harmonic transition-state theory on RPBE//rev-vdW-DF2 gives SiH₃CH₃* dissociation to SiH₂CH₃* + H* on the (112) face of Si-terminated tetragonal MoSi₂ carrying 4.0 PF₃ per nm² (1.24 nm² surface supercell) (remark: the layer has a lower arrangement that the search missed; the surface itself rearranges; counts from the reactant's rearranged layer; the top may be too high, as its layer is in a higher form than the reactant's; the search may have missed a lower arrangement of the layer; only an estimate, as no saddle converged) a common logarithm of the reaction probability per surface collision from the gas phase at 300 °C, layer blocking not included of -14.8.
harmonic transition-state theory on RPBE//rev-vdW-DF2 predicts that the reaction H₂* → 2 H* on N(CH₃)₂-precovered (4.3 nm⁻²), Al/Ni-terminated NiAl(110) (0.94 nm² surface supercell) (remark: the barrier may be far too high, as the path may not begin at the reactant's lowest pose; any barrier to entering the layer is left out) has a common logarithm of the reaction probability per surface collision from the gas phase at 300 °C, layer blocking not included of -7.0.
harmonic transition-state theory on r2SCAN+rVV10//rev-vdW-DF2 gives the reaction CH3OH* → CH3O* + H* on Ru(0001) precovered with 5.9 CH3 per nm² (1.02 nm² cell) (remark: the same calculation in rev-vdW-DF2 missed its lab check on clean surfaces' barriers; any barrier to entering the layer is left out) a common logarithm of the reaction probability per surface collision from the gas phase at 300 °C, layer blocking not included of -2.6.
harmonic transition-state theory on rev-vdW-DF2 predicts that the reaction N2H4* → 2 NH2* on Rh(111) precovered with 1.9 (MeCp) per nm² (1.57 nm² surface supercell) (remark: this method missed its lab check on clean surfaces' barriers; any barrier to entering the layer is left out) has a common logarithm of the reaction probability per surface collision from the gas phase at 300 °C, layer blocking not included of 0.0.
harmonic transition-state theory on r2SCAN+rVV10//rev-vdW-DF2 predicts that the reaction CH3CH2OH* → CH2CH2OH* + H* on Mo(110) precovered with 1.1 PhMe per nm² (1.75 nm² cell) (remark: the same calculation in rev-vdW-DF2 missed its lab check on clean surfaces' barriers; any barrier to entering the layer is left out) has a common logarithm of the reaction probability per surface collision from the gas phase at 300 °C, layer blocking not included of -1.9.
harmonic transition-state theory on rev-vdW-DF2 gives the reaction Ru(CO)5* → Ru(CO)4* + CO* on Al-terminated RuAl(100) precovered with 6.2 CO per nm² (1.61 nm² cell) (remark: this method missed its lab check on clean surfaces' barriers; any barrier to entering the layer is left out; may be too fast, as any rise to the separated fragments isn't counted) a common logarithm of the reaction probability per surface collision from the gas phase at 300 °C, layer blocking not included of 0.0.
harmonic transition-state theory on rev-vdW-DF2 gives the reaction Si3H8* → SiH3SiHSiH3* + H* on Si-terminated C54-TiSi2(111) precovered with 3.9 (Cp) per nm² (1.82 nm² cell) (remark: this method missed its lab check on clean surfaces' barriers; the layer has a lower arrangement that the search missed; the surface itself rearranges; the layer rearranges into a higher form than its reference, and a lower one may exist; the barrier may be too low, as DFT didn't follow the whole path) a common logarithm of the reaction probability per surface collision from the gas phase at 300 °C, layer blocking not included of -19.6.
harmonic transition-state theory on RPBE//rev-vdW-DF2 predicts that the reaction Si₂Cl₆* → 2 SiCl₃* on Si-terminated NbSi₂(101̄2) precovered with 3.9 Si per nm² (1.53 nm² surface supercell) (remark: the search may have missed a lower arrangement of the layer; DFT didn't follow the whole path) has a log10 of the reaction probability per gas-surface collision at 300 °C of -15.1.